Relaxed structures from a DFT study of these cases:
- interstitial C in Al3Ni (Pnma)
- interstitial C next to a vacancy of Al in Al3Ni (Pnma)
- off-center C on Al's site in Al3Ni (Pnma)
- interstitial C next to a vacancy of Ni in Al3Ni (Pnma)

They can include metastable forms and reference structures, such as a clean host or a free molecule. Learned potentials proposed many of the starting structures, and made any amorphous part.

A periodic cell (Al144CNi48), relaxed in r2SCAN:
193
Lattice="0 -14.6165 0 -13.161 -7.3082 0 0 -7.3082 -14.3095" pbc="T T T"
Ni -10.62 -27.344 -14.003
Ni -10.722 -20.106 -14.028
Ni -4.177 -20.088 -14.049
Ni -4.149 -12.808 -14.042
Al -6.648 -23.754 -13.893
Al -0.05 -16.452 -13.921
Al -6.622 -16.446 -13.906
Al -0.192 -9.239 -13.794
Al -8.678 -25.95 -13.658
Al -8.742 -21.515 -13.662
Al -8.738 -18.698 -13.658
Al -2.145 -18.735 -13.705
Al -2.164 -14.219 -13.666
Al -2.201 -11.389 -13.667
Al -2.307 -21.538 -13.579
Al -8.677 -14.213 -13.628
Al -12.073 -14.331 -12.736
Al -12.059 -26.034 -12.592
Al -12.041 -21.527 -12.572
Al -5.448 -21.519 -12.562
Al -5.46 -18.676 -12.566
Al -5.462 -14.209 -12.571
Al -5.465 -11.377 -12.569
Al -12.025 -18.7 -12.543
Al -9.927 -23.749 -12.326
Al -3.352 -16.468 -12.328
Al -9.932 -16.449 -12.314
Al -3.365 -9.178 -12.303
Ni -7.427 -20.1 -12.185
Ni -0.855 -20.137 -12.222
Ni -7.43 -12.787 -12.167
Ni -0.855 -12.797 -12.196
Ni -12.307 -23.768 -11.671
Ni -12.309 -16.485 -11.602
Ni -5.723 -16.443 -11.649
Al -9.826 -12.792 -11.551
Ni -5.73 -9.135 -11.637
Al -9.802 -20.116 -11.515
Al -3.227 -20.05 -11.499
Al -3.233 -12.797 -11.522
Al -7.705 -22.338 -11.278
Al -7.696 -17.859 -11.278
Al -1.122 -17.881 -11.295
Al -7.688 -15.03 -11.257
Al -1.122 -15.044 -11.289
Al -1.137 -10.569 -11.273
Al -7.696 -10.546 -11.261
Al -1.108 -7.73 -11.263
Al -11.008 -25.172 -10.197
Al -11.001 -22.347 -10.182
Al -10.984 -17.873 -10.159
Al -4.416 -17.857 -10.173
Al -11.013 -15.028 -10.199
Al -4.413 -15.032 -10.183
Al -4.425 -10.558 -10.171
Al -4.402 -7.718 -10.183
Al -13.114 -12.793 -9.951
Al -13.099 -20.108 -9.94
Al -6.515 -20.102 -9.936
Al -6.524 -12.788 -9.922
Ni -9.026 -23.758 -9.806
Ni -2.433 -16.451 -9.816
Ni -9.02 -16.442 -9.813
Ni -2.439 -9.143 -9.804
Ni -10.723 -20.105 -9.269
Ni -4.142 -20.099 -9.263
Ni -10.739 -12.796 -9.303
Ni -4.147 -12.796 -9.269
Al -0.064 -16.453 -9.142
Al -6.642 -16.447 -9.13
Al -0.061 -9.151 -9.128
Al -6.646 -9.129 -9.135
Al -8.746 -21.517 -8.9
Al -8.739 -18.684 -8.9
Al -2.16 -18.68 -8.89
Al -8.764 -14.201 -8.896
Al -2.167 -14.214 -8.9
Al -8.766 -11.381 -8.897
Al -2.18 -11.379 -8.893
Al -2.163 -6.897 -8.896
Al -12.043 -21.514 -7.803
Al -5.455 -21.512 -7.794
Al -12.036 -18.691 -7.788
Al -5.451 -18.684 -7.792
Al -12.035 -14.203 -7.801
Al -5.457 -14.203 -7.792
Al -12.04 -11.372 -7.806
Al -5.458 -11.378 -7.789
Al -9.936 -23.752 -7.559
Al -9.933 -16.437 -7.561
Al -3.341 -16.444 -7.559
Al -3.353 -9.129 -7.556
Ni -7.43 -20.096 -7.426
Ni -7.444 -12.785 -7.421
Ni -0.857 -12.787 -7.437
Ni -0.85 -5.48 -7.418
Ni -12.31 -23.746 -6.884
Ni -12.305 -16.441 -6.886
Ni -5.717 -16.441 -6.889
Ni -5.728 -9.134 -6.89
Al -9.803 -20.094 -6.772
Al -3.227 -12.792 -6.754
Al -3.225 -5.481 -6.752
Al -9.817 -12.787 -6.747
Al -7.698 -17.85 -6.523
Al -1.116 -17.854 -6.499
Al -7.705 -15.023 -6.516
Al -1.123 -15.022 -6.509
Al -7.709 -10.545 -6.517
Al -1.128 -10.539 -6.524
Al -7.707 -7.716 -6.511
Al -1.12 -7.715 -6.514
Al -10.989 -22.322 -5.432
Al -4.401 -17.851 -5.413
Al -10.985 -17.839 -5.418
Al -10.994 -15.017 -5.414
Al -4.401 -15.03 -5.413
Al -11.003 -10.548 -5.414
Al -4.418 -10.546 -5.413
Al -4.414 -7.717 -5.414
Al -13.105 -20.069 -5.194
Al -6.519 -20.102 -5.177
Al -13.095 -12.784 -5.164
Al -6.519 -12.784 -5.176
Ni -9.013 -16.433 -5.043
Ni -2.421 -16.438 -5.019
Ni -9.019 -9.13 -5.04
Ni -2.436 -9.124 -5.044
Ni -10.72 -20.071 -4.543
Ni -10.729 -12.779 -4.491
Ni -4.142 -12.79 -4.504
Ni -4.144 -5.476 -4.506
Al -6.639 -16.441 -4.382
Al -6.641 -9.133 -4.372
Al -0.061 -9.121 -4.374
Al -0.049 -16.41 -4.335
Al -8.731 -18.675 -4.151
Al -8.766 -21.509 -4.118
Al -8.75 -14.2 -4.122
Al -2.15 -14.204 -4.123
Al -8.742 -11.376 -4.135
Al -2.178 -11.361 -4.147
Al -2.166 -6.884 -4.125
Al -2.162 -4.065 -4.122
Al -12.041 -21.473 -3.086
Al -12.033 -18.677 -3.031
Al -5.46 -18.683 -3.041
Al -12.034 -14.194 -3.023
Al -5.462 -14.2 -3.04
Al -5.457 -11.372 -3.033
Al -12.039 -11.34 -3.004
Al -5.453 -6.898 -3.031
Al -3.361 -16.457 -2.784
Al -9.928 -16.448 -2.791
Al -9.93 -9.196 -2.811
Al -3.355 -9.124 -2.797
Ni -7.434 -20.1 -2.664
Ni -7.436 -12.788 -2.657
Ni -0.869 -12.76 -2.69
Ni -0.847 -5.466 -2.645
Ni -12.305 -16.438 -2.123
Ni -5.733 -16.445 -2.137
Ni -5.724 -9.135 -2.119
Al -9.8 -20.009 -2.01
Al -9.814 -12.765 -1.979
Al -3.231 -12.79 -1.986
Ni -12.296 -9.06 -2.044
Al -3.229 -5.478 -1.982
Al -7.698 -17.854 -1.751
Al -1.119 -10.54 -1.774
Al -7.697 -15.025 -1.743
Al -1.14 -15.004 -1.673
Al -7.697 -10.558 -1.738
Al -7.702 -7.721 -1.742
Al -1.121 -7.713 -1.741
Al -1.139 -3.226 -1.734
Al -10.7 -7.621 -0.802
Al -10.987 -15.023 -0.65
Al -4.464 -15.023 -0.657
Al -10.979 -17.844 -0.638
Al -10.982 -10.553 -0.609
Al -4.411 -10.551 -0.647
Al -4.403 -7.731 -0.645
Al -4.45 -3.258 -0.647
Al -13.032 -20.178 -0.483
Al -13.098 -12.77 -0.392
Al -6.531 -12.794 -0.401
C -12.646 -7.62 -0.414
Al -6.508 -5.478 -0.416
Ni -9.008 -16.43 -0.273
Ni -2.422 -9.162 -0.268
Ni -2.509 -1.83 -0.266
Ni -8.984 -9.155 -0.245

A periodic cell (Al144CNi48), relaxed in r2SCAN:
193
Lattice="0 -14.6165 0 -13.161 -7.3082 0 0 -7.3082 -14.3095" pbc="T T T"
Ni -10.72 -20.103 -14.052
Ni -10.733 -27.361 -14.03
Ni -4.148 -20.101 -14.047
Ni -4.136 -12.789 -14.042
Al -6.616 -23.753 -13.914
Al -0.272 -16.573 -13.868
Al -6.648 -16.444 -13.902
Al -0.044 -9.146 -13.907
Al -8.732 -25.986 -13.667
Al -8.714 -21.497 -13.674
Al -2.157 -21.509 -13.663
Al -8.753 -18.673 -13.654
Al -2.203 -18.691 -13.663
Al -8.755 -14.195 -13.666
Al -2.173 -14.216 -13.67
Al -2.143 -11.386 -13.669
C -11.522 -23.574 -13.441
Al -11.96 -21.556 -12.57
Al -5.452 -21.51 -12.577
Al -12.02 -18.682 -12.568
Al -5.454 -18.678 -12.568
Al -12.04 -14.229 -12.579
Al -5.451 -14.204 -12.565
Al -5.442 -11.378 -12.574
Al -12.015 -26.091 -12.439
Al -9.82 -23.749 -12.274
Al -9.931 -16.435 -12.323
Al -3.345 -16.44 -12.32
Al -3.34 -9.15 -12.323
Ni -7.43 -20.087 -12.186
Ni -0.861 -20.108 -12.18
Ni -7.428 -12.792 -12.194
Ni -0.814 -12.831 -12.217
Ni -5.722 -16.441 -11.657
Ni -5.72 -9.136 -11.665
Ni -12.288 -23.793 -11.601
Ni -12.307 -16.448 -11.646
Al -9.807 -20.129 -11.516
Al -3.235 -20.106 -11.515
Al -9.78 -12.805 -11.499
Al -3.211 -12.79 -11.525
Al -7.67 -22.315 -11.268
Al -7.7 -17.853 -11.278
Al -1.143 -17.876 -11.263
Al -7.701 -15.031 -11.281
Al -1.108 -15.027 -11.259
Al -7.664 -10.569 -11.265
Al -1.117 -10.568 -11.286
Al -1.129 -7.732 -11.279
Al -10.985 -17.863 -10.185
Al -4.414 -17.857 -10.181
Al -10.992 -15.038 -10.176
Al -4.411 -15.031 -10.18
Al -4.42 -10.558 -10.183
Al -4.42 -7.719 -10.186
Al -10.99 -25.185 -10.115
Al -11.006 -22.311 -10.131
Al -13.092 -20.091 -9.937
Al -6.517 -20.087 -9.936
Al -13.11 -12.808 -9.919
Al -6.516 -12.801 -9.938
Ni -9.023 -23.75 -9.829
Ni -9.013 -16.446 -9.804
Ni -2.435 -16.444 -9.8
Ni -2.444 -9.143 -9.811
Ni -10.718 -20.083 -9.254
Ni -4.147 -20.096 -9.267
Ni -10.721 -12.805 -9.262
Ni -4.142 -12.795 -9.275
Al -0.068 -16.453 -9.12
Al -6.641 -16.442 -9.136
Al -6.643 -9.134 -9.135
Al -0.068 -9.145 -9.14
Al -8.74 -21.507 -8.894
Al -8.742 -18.675 -8.886
Al -2.175 -18.683 -8.885
Al -8.744 -14.215 -8.887
Al -2.164 -14.205 -8.893
Al -8.737 -11.379 -8.894
Al -2.167 -11.38 -8.905
Al -2.175 -6.899 -8.903
Al -12.041 -21.503 -7.781
Al -5.464 -21.513 -7.802
Al -12.033 -18.68 -7.789
Al -5.458 -18.682 -7.794
Al -12.032 -14.21 -7.786
Al -5.457 -14.204 -7.796
Al -12.039 -11.389 -7.776
Al -5.462 -11.376 -7.803
Al -9.927 -23.748 -7.556
Al -3.349 -16.442 -7.551
Al -3.36 -9.139 -7.564
Al -9.929 -16.445 -7.548
Ni -7.436 -20.095 -7.415
Ni -7.437 -12.791 -7.419
Ni -0.855 -12.79 -7.422
Ni -0.858 -5.484 -7.425
Ni -12.303 -23.753 -6.884
Ni -12.307 -16.445 -6.892
Ni -5.723 -16.442 -6.888
Ni -5.733 -9.136 -6.891
Al -3.232 -12.789 -6.758
Al -3.233 -5.484 -6.755
Al -9.809 -20.095 -6.744
Al -9.809 -12.793 -6.744
Al -7.7 -17.854 -6.507
Al -1.125 -17.856 -6.51
Al -7.701 -15.031 -6.506
Al -1.122 -15.028 -6.508
Al -1.129 -10.551 -6.528
Al -7.708 -10.549 -6.512
Al -7.708 -7.718 -6.511
Al -1.131 -7.721 -6.525
Al -10.995 -22.333 -5.407
Al -4.413 -17.857 -5.414
Al -10.996 -17.848 -5.398
Al -10.994 -15.041 -5.401
Al -4.414 -15.029 -5.414
Al -10.993 -10.552 -5.409
Al -4.425 -10.552 -5.42
Al -4.421 -7.719 -5.42
Al -13.098 -20.091 -5.173
Al -6.518 -20.099 -5.17
Al -13.103 -12.786 -5.178
Al -6.522 -12.789 -5.171
Ni -2.452 -9.138 -5.055
Ni -9.011 -16.444 -5.027
Ni -2.434 -16.44 -5.034
Ni -9.019 -9.133 -5.037
Ni -10.725 -20.09 -4.49
Ni -10.727 -12.795 -4.491
Ni -4.148 -12.79 -4.51
Ni -4.145 -5.481 -4.506
Al -6.636 -16.443 -4.364
Al -0.061 -16.442 -4.365
Al -6.644 -9.133 -4.374
Al -0.081 -9.139 -4.421
Al -8.75 -21.513 -4.124
Al -8.745 -18.685 -4.126
Al -8.752 -14.205 -4.123
Al -2.17 -14.202 -4.127
Al -8.746 -11.369 -4.132
Al -2.174 -11.379 -4.146
Al -2.168 -6.899 -4.136
Al -2.172 -4.063 -4.129
Al -12.04 -21.505 -3.023
Al -12.047 -18.689 -3.021
Al -5.449 -18.682 -3.028
Al -12.067 -14.197 -3.047
Al -5.451 -14.203 -3.029
Al -12.042 -11.371 -3.026
Al -5.462 -11.371 -3.039
Al -5.459 -6.898 -3.038
Al -9.929 -16.47 -2.766
Al -3.354 -16.441 -2.789
Al -9.933 -9.133 -2.784
Al -3.363 -9.131 -2.798
Ni -7.433 -12.783 -2.661
Ni -0.862 -12.788 -2.654
Ni -7.43 -5.486 -2.657
Ni -0.865 -5.475 -2.665
Ni -12.311 -16.443 -2.241
Ni -5.732 -16.442 -2.101
Ni -12.309 -9.127 -2.113
Ni -5.73 -9.133 -2.124
Al -9.799 -20.092 -1.969
Al -9.8 -12.76 -1.986
Al -3.235 -12.786 -1.991
Al -3.229 -5.486 -1.988
Al -7.689 -17.873 -1.752
Al -7.697 -15.013 -1.755
Al -1.126 -10.54 -1.781
Al -1.109 -7.73 -1.753
Al -1.119 -15.019 -1.74
Al -7.705 -10.546 -1.737
Al -7.703 -7.718 -1.737
Al -1.123 -3.242 -1.747
Al -11.016 -15.016 -0.673
Al -4.442 -10.559 -0.653
Al -11.074 -17.789 -0.568
Al -4.393 -15.028 -0.648
Al -10.99 -10.545 -0.644
Al -10.994 -7.705 -0.644
Al -4.438 -7.709 -0.648
Al -4.387 -3.244 -0.647
Al -13.095 -20.029 -0.391
Al -13.089 -12.793 -0.409
Al -6.52 -12.778 -0.407
Al -6.516 -5.484 -0.402
Ni -8.964 -16.441 -0.308
Ni -9.018 -9.126 -0.264
Ni -2.485 -9.135 -0.297
Ni -2.415 -1.824 -0.264

A periodic cell (Al143CNi48), relaxed in r2SCAN:
192
Lattice="0 -14.6165 0 -13.161 -7.3082 0 0 -7.3082 -14.3095" pbc="T T T"
Ni -10.727 -27.398 -14.05
Ni -10.727 -20.089 -14.03
Ni -4.141 -20.1 -14.048
Ni -4.144 -12.787 -14.05
Al -6.64 -23.745 -13.918
Al -6.639 -16.447 -13.907
Al -0.065 -16.43 -13.918
Al -0.071 -9.084 -13.861
Al -8.733 -25.991 -13.692
Al -8.749 -21.512 -13.664
Al -2.164 -21.534 -13.672
Al -8.737 -18.689 -13.674
Al -2.19 -18.66 -13.727
Al -8.758 -14.204 -13.653
Al -2.17 -14.198 -13.671
Al -2.17 -11.379 -13.67
Al -12.052 -25.991 -12.561
Al -12.032 -21.511 -12.563
Al -5.448 -21.505 -12.569
Al -5.447 -18.686 -12.567
Al -5.439 -14.211 -12.573
Al -5.448 -11.371 -12.577
Al -12.04 -18.67 -12.542
Al -12.063 -14.133 -12.461
Al -9.918 -16.501 -12.354
Al -9.932 -23.775 -12.327
Ni -0.91 -20.056 -12.337
Al -3.345 -16.444 -12.341
Al -3.348 -9.145 -12.321
Ni -7.428 -20.104 -12.197
Ni -7.416 -12.791 -12.212
Ni -0.85 -12.785 -12.194
Ni -12.306 -23.752 -11.663
Ni -5.722 -23.749 -11.673
Ni -5.709 -16.448 -11.658
Ni -12.282 -16.426 -11.608
Al -9.803 -20.093 -11.523
Al -3.198 -20.075 -11.512
Al -3.223 -12.787 -11.52
Al -9.772 -12.693 -11.539
Al -7.694 -22.337 -11.286
Al -7.683 -17.876 -11.281
Al -1.119 -17.884 -11.317
Al -7.682 -15.032 -11.285
Al -1.122 -15.036 -11.288
Al -7.685 -10.545 -11.294
Al -1.153 -10.53 -11.298
Al -1.141 -7.593 -11.173
Al -10.637 -14.942 -10.317
Al -10.973 -25.162 -10.166
Al -10.978 -22.347 -10.189
Al -10.947 -17.874 -10.164
Al -4.392 -17.862 -10.176
Al -4.389 -15.039 -10.187
C -12.588 -14.925 -10.151
Al -4.429 -10.558 -10.185
Al -4.441 -7.711 -10.188
Al -6.491 -12.784 -9.966
Al -13.097 -20.076 -9.944
Al -6.519 -20.111 -9.941
Ni -8.995 -23.741 -9.812
Ni -8.952 -16.48 -9.786
Ni -2.41 -16.476 -9.806
Ni -2.486 -9.12 -9.808
Ni -10.718 -20.117 -9.267
Ni -4.164 -20.09 -9.269
Ni -4.139 -12.804 -9.271
Al -0.045 -16.463 -9.156
Ni -10.563 -12.74 -9.225
Al -6.599 -16.449 -9.137
Al -0.14 -9.235 -9.123
Al -6.632 -9.132 -9.126
Al -8.736 -21.521 -8.891
Al -2.09 -18.756 -8.933
Al -8.728 -18.71 -8.89
Al -8.629 -14.22 -8.859
Al -2.154 -14.22 -8.899
Al -2.185 -11.38 -8.903
Al -8.653 -11.328 -8.892
Al -2.27 -6.905 -8.773
Al -12.302 -14.189 -8.234
Al -12.146 -11.45 -7.91
Al -12.04 -21.528 -7.806
Al -5.446 -21.521 -7.788
Al -12.02 -18.691 -7.799
Al -5.464 -18.674 -7.793
Al -5.461 -14.208 -7.806
Al -5.46 -11.373 -7.802
Al -9.928 -23.755 -7.56
Al -3.351 -16.475 -7.561
Al -9.93 -16.428 -7.568
Al -3.355 -9.169 -7.535
Ni -7.426 -20.104 -7.414
Ni -7.426 -12.779 -7.394
Ni -0.85 -12.793 -7.429
Ni -0.929 -5.5 -7.319
Ni -12.305 -23.768 -6.907
Ni -12.297 -16.443 -6.924
Ni -5.72 -16.441 -6.874
Ni -5.725 -9.136 -6.863
Al -9.85 -12.791 -6.816
Al -3.228 -12.792 -6.759
Al -9.807 -20.111 -6.75
Al -3.269 -5.419 -6.714
Al -7.704 -17.857 -6.509
Al -1.118 -17.86 -6.507
Al -7.684 -15.028 -6.482
Al -1.117 -15.045 -6.521
Al -7.691 -10.545 -6.486
Al -1.111 -10.549 -6.522
Al -7.706 -7.723 -6.503
Al -1.069 -7.732 -6.485
Al -11.045 -15 -5.496
Al -11.027 -10.575 -5.463
Al -11.006 -22.349 -5.414
Al -11.001 -17.857 -5.42
Al -4.425 -17.85 -5.392
Al -4.412 -15.027 -5.414
Al -4.419 -10.554 -5.4
Al -4.406 -7.717 -5.405
Al -13.093 -20.104 -5.175
Al -6.526 -20.1 -5.161
Al -13.109 -12.779 -5.14
Al -6.529 -12.792 -5.148
Ni -9.032 -16.438 -5.05
Ni -2.433 -16.444 -5.034
Ni -9.033 -9.144 -5.035
Ni -2.429 -9.136 -5.041
Ni -10.728 -20.101 -4.505
Ni -10.737 -12.798 -4.548
Ni -4.144 -12.792 -4.501
Ni -4.157 -5.479 -4.475
Al -0.059 -16.45 -4.357
Al -6.652 -16.444 -4.36
Al -6.649 -9.13 -4.365
Al -0.053 -9.147 -4.36
Al -8.756 -21.515 -4.126
Al -8.756 -18.681 -4.13
Al -8.783 -14.205 -4.132
Al -2.164 -14.206 -4.139
Al -8.78 -11.379 -4.13
Al -2.168 -11.377 -4.144
Al -2.165 -6.886 -4.138
Al -2.17 -4.064 -4.12
Al -12.034 -21.512 -3.021
Al -12.031 -18.685 -3.026
Al -5.464 -18.683 -3.014
Al -12.026 -14.21 -3.04
Al -5.46 -14.201 -3.023
Al -12.026 -11.365 -3.035
Al -5.461 -11.38 -3.022
Al -5.465 -6.894 -3.019
Al -9.942 -16.442 -2.797
Al -3.349 -16.447 -2.786
Al -9.943 -9.119 -2.779
Al -3.354 -9.128 -2.796
Ni -7.45 -12.787 -2.656
Ni -0.854 -12.785 -2.672
Ni -0.846 -5.478 -2.653
Ni -7.443 -20.096 -2.649
Ni -12.305 -16.443 -2.11
Ni -5.726 -16.438 -2.119
Ni -12.309 -9.125 -2.092
Ni -5.729 -9.136 -2.123
Al -9.81 -20.094 -1.982
Al -9.818 -12.788 -1.979
Al -3.225 -12.787 -1.993
Al -3.227 -5.48 -1.987
Al -7.709 -17.848 -1.754
Al -7.715 -15.024 -1.751
Al -1.128 -15.028 -1.754
Al -7.714 -10.546 -1.751
Al -1.125 -10.537 -1.774
Al -1.12 -7.71 -1.753
Al -7.707 -7.719 -1.739
Al -1.112 -3.24 -1.729
Al -10.991 -17.852 -0.634
Al -10.992 -15.021 -0.643
Al -4.41 -15.03 -0.644
Al -10.997 -10.55 -0.641
Al -4.426 -10.546 -0.648
Al -11.011 -7.711 -0.602
Al -4.417 -7.716 -0.649
Al -4.41 -3.237 -0.643
Al -13.103 -20.107 -0.408
Al -13.095 -12.787 -0.397
Al -6.52 -12.79 -0.406
Al -6.517 -5.486 -0.405
Ni -9.014 -16.437 -0.267
Ni -9.016 -9.132 -0.267
Ni -2.439 -9.121 -0.291
Ni -2.432 -1.827 -0.261

A periodic cell (Al143CNi48), relaxed in r2SCAN:
192
Lattice="0 -14.6165 0 -13.161 -7.3082 0 0 -7.3082 -14.3095" pbc="T T T"
Ni -10.728 -27.406 -14.067
Ni -10.723 -20.098 -14.031
Ni -4.141 -20.098 -14.023
Ni -4.147 -12.789 -14.037
Al -6.643 -23.763 -13.904
Al -6.643 -16.433 -13.904
Al -0.065 -16.434 -13.915
Al -0.065 -9.145 -13.915
Al -8.755 -25.998 -13.662
Al -8.744 -21.517 -13.66
Al -2.166 -21.542 -13.729
Al -8.744 -18.678 -13.66
Al -2.166 -18.653 -13.729
Al -8.755 -14.198 -13.662
Al -2.173 -14.209 -13.663
Al -2.173 -11.37 -13.663
Al -12.029 -26 -12.584
Al -12.038 -21.527 -12.561
Al -5.483 -21.528 -12.572
Al -12.038 -18.668 -12.561
Al -5.483 -18.667 -12.572
Al -12.029 -14.195 -12.584
Al -5.452 -14.203 -12.561
Al -5.452 -11.376 -12.561
Al -9.939 -23.764 -12.319
Ni -0.896 -20.098 -12.31
Al -3.321 -16.496 -12.318
Al -9.939 -16.432 -12.319
Al -3.321 -9.083 -12.318
Ni -7.443 -20.098 -12.18
Ni -7.44 -12.789 -12.186
Ni -0.85 -12.789 -12.203
Ni -5.714 -16.44 -11.654
Ni -5.714 -9.139 -11.654
Ni -12.325 -23.795 -11.642
Al -3.337 -20.098 -11.567
Ni -12.325 -16.4 -11.642
Al -9.825 -20.098 -11.526
Al -9.82 -12.789 -11.497
Al -3.217 -12.789 -11.523
Al -7.707 -22.343 -11.277
Al -7.707 -17.852 -11.277
Al -7.7 -15.03 -11.285
Al -1.125 -15.046 -11.289
Al -7.7 -10.549 -11.285
Al -1.125 -10.533 -11.289
Al -1.107 -17.983 -11.243
Al -1.107 -7.596 -11.243
C -1.518 -20.098 -10.465
Al -10.989 -25.193 -10.164
Al -11.002 -22.351 -10.184
Al -4.41 -17.863 -10.164
Al -11.002 -17.844 -10.184
Al -10.989 -15.002 -10.164
Al -4.379 -15.041 -10.191
Al -4.379 -10.537 -10.191
Al -4.41 -7.716 -10.164
Al -13.107 -20.098 -9.953
Al -6.53 -20.098 -9.938
Al -6.507 -12.789 -9.946
Ni -9.012 -23.749 -9.808
Ni -2.4 -16.505 -9.806
Ni -9.012 -16.446 -9.808
Ni -2.4 -9.074 -9.806
Ni -10.739 -20.098 -9.276
Ni -4.128 -12.789 -9.281
Ni -4.181 -20.098 -9.23
Ni -10.653 -12.789 -9.212
Al -6.633 -16.434 -9.141
Al -0.043 -16.448 -9.137
Al -6.633 -9.145 -9.141
Al -0.043 -9.131 -9.137
Al -8.764 -21.514 -8.895
Al -2.038 -18.776 -8.93
Al -8.764 -18.681 -8.895
Al -8.718 -14.217 -8.895
Al -2.15 -14.219 -8.904
Al -8.718 -11.362 -8.895
Al -2.15 -11.36 -8.904
Al -2.038 -6.803 -8.93
Al -12.125 -14.157 -7.866
Al -12.125 -11.422 -7.866
Al -12.035 -21.518 -7.8
Al -5.475 -21.523 -7.789
Al -12.035 -18.677 -7.8
Al -5.475 -18.673 -7.789
Al -5.449 -14.204 -7.81
Al -5.449 -11.375 -7.81
Al -9.932 -23.763 -7.557
Al -9.932 -16.432 -7.557
Al -3.358 -16.445 -7.571
Al -3.358 -9.134 -7.571
Ni -7.438 -20.098 -7.433
Ni -7.428 -12.789 -7.42
Ni -0.85 -12.789 -7.43
Ni -0.91 -5.481 -7.201
Ni -12.293 -23.753 -6.881
Ni -12.293 -16.443 -6.881
Ni -5.725 -16.438 -6.885
Ni -5.725 -9.14 -6.885
Al -9.823 -12.789 -6.766
Al -3.223 -12.789 -6.763
Al -3.271 -5.481 -6.772
Al -9.81 -20.098 -6.75
Al -7.711 -17.854 -6.513
Al -1.093 -17.84 -6.504
Al -7.695 -15.026 -6.506
Al -1.113 -15.032 -6.516
Al -7.695 -10.553 -6.506
Al -1.113 -10.547 -6.516
Al -7.711 -7.724 -6.513
Al -1.093 -7.739 -6.504
Al -10.993 -22.341 -5.411
Al -10.993 -17.855 -5.411
Al -4.42 -17.858 -5.412
Al -11.004 -15.008 -5.436
Al -4.411 -15.026 -5.416
Al -11.004 -10.571 -5.436
Al -4.411 -10.553 -5.416
Al -4.42 -7.721 -5.412
Al -13.097 -20.098 -5.176
Al -6.529 -20.098 -5.175
Al -6.516 -12.789 -5.168
Ni -2.435 -16.455 -5.052
Al -13.062 -12.789 -5.092
Ni -2.435 -9.124 -5.052
Ni -9.018 -16.44 -5.037
Ni -9.018 -9.139 -5.037
Ni -10.728 -20.098 -4.504
Ni -10.702 -12.789 -4.485
Ni -4.138 -12.789 -4.504
Ni -4.16 -5.481 -4.499
Al -6.643 -16.439 -4.37
Al -0.055 -16.447 -4.361
Al -6.643 -9.14 -4.37
Al -0.055 -9.131 -4.361
Al -2.164 -6.876 -4.154
Al -2.164 -4.086 -4.154
Al -8.749 -21.514 -4.128
Al -8.749 -18.681 -4.128
Al -8.742 -14.207 -4.124
Al -2.164 -14.209 -4.139
Al -8.742 -11.372 -4.124
Al -2.164 -11.37 -4.139
Al -12.037 -21.511 -3.028
Al -12.037 -18.684 -3.028
Al -5.465 -18.685 -3.027
Al -12.022 -14.208 -3.012
Al -5.453 -14.204 -3.029
Al -12.022 -11.371 -3.012
Al -5.453 -11.375 -3.029
Al -5.465 -6.894 -3.027
Al -9.931 -16.442 -2.787
Al -3.355 -16.45 -2.798
Al -9.931 -9.137 -2.787
Al -3.355 -9.129 -2.798
Ni -7.44 -20.098 -2.652
Ni -0.86 -12.789 -2.658
Ni -7.431 -12.789 -2.649
Ni -0.852 -5.481 -2.648
Ni -12.303 -16.442 -2.111
Ni -5.727 -16.444 -2.122
Ni -12.303 -9.137 -2.111
Ni -5.727 -9.134 -2.122
Al -9.811 -20.098 -1.994
Al -9.802 -12.789 -1.974
Al -3.231 -12.789 -1.983
Al -3.231 -5.481 -1.992
Al -1.122 -15.046 -1.771
Al -1.122 -10.533 -1.771
Al -1.127 -7.712 -1.753
Al -1.127 -3.25 -1.753
Al -7.707 -17.859 -1.741
Al -7.7 -15.029 -1.735
Al -7.7 -10.55 -1.735
Al -7.707 -7.72 -1.741
Al -10.991 -17.857 -0.645
Al -10.989 -15.031 -0.632
Al -4.426 -15.035 -0.644
Al -10.989 -10.547 -0.632
Al -4.426 -10.544 -0.644
Al -10.991 -7.722 -0.645
Al -4.418 -7.713 -0.649
Al -4.418 -3.249 -0.649
Al -13.098 -20.098 -0.424
Al -13.099 -12.789 -0.393
Al -6.521 -12.789 -0.398
Al -6.521 -5.481 -0.398
Ni -9.014 -16.448 -0.262
Ni -9.014 -9.131 -0.262
Ni -2.442 -9.121 -0.286
Ni -2.442 -1.841 -0.286
